Within r²SCAN, SnGa₃Ni₂La₂ (space group #65) is found to have an elastic tensor component C44 of 58.8 GPa, an elastic tensor component C55 of 39.3 GPa and an elastic tensor component C66 of 56.8 GPa.
Sc4Ag2ZnIn (space group R-3m) was studied in r²SCAN, where its product of resistivity and electron mean free path along the least favourable axis equals 15.1 ×10⁻¹⁶ Ω m².
Within r²SCAN, AlIn₅Y₆ (space group #65) is found to have a mean net atomic charge of Y from Bader analysis of 1.39 e, a mean net atomic charge of In from Bader analysis of -1.39 e and a mean net atomic charge of Al from Bader analysis of -1.41 e.
Within r²SCAN, GaPt₆Ni₂ (space group #136) is found to have a Ni 3d contribution to N(EF) in states per eV per Ni atom of 1.02, a Pt 5d contribution to N(EF) in states per eV per Pt atom of 0.56, a Ga 4s contribution to N(EF) in states per eV per Ga atom of 0.099 and a Ga 4p contribution to N(EF) in states per eV per Ga atom of 0.11.
BiAgCsF₆ (space group #1) was studied in r²SCAN, where its Ag-site μ_spin magnitude (incl. SOC) equals 0.54 μ_B.
CeNa₂Cs₃Br₉ (space group #164) was studied in r²SCAN+rVV10, where its net spin moment equals 0.0 μB per atom.
GdTl₂NaF₆ (space group #87) was studied in r²SCAN, where its Gd–F nearest-neighbor distance equals 2.22 angstrom, its Na–F nearest-neighbor distance equals 2.28 angstrom and its Tl–F nearest-neighbor distance equals 2.85 angstrom.
CoLa₃Ca (space group #221) was studied in r²SCAN, where its relative change in magnetic moment per unit volumetric strain, (dM/M)/(dV/V) equals 3.74 and its bulk modulus equals 28.9 GPa.